Simulation summary

## Mg$_{4}$NiRh$_{5}$ in P4/mmm, #123
r²SCAN results
CIELAB lightness L*: 82
redness (a*): 0.00
CIELAB b* (+ yellow, − blue): 2
C* (CIELAB color): 2